Computed values

According to PBE, Ru2PtNiSi4 in Pm has a mean first-shell distance at the Ru site of 2.562 Å.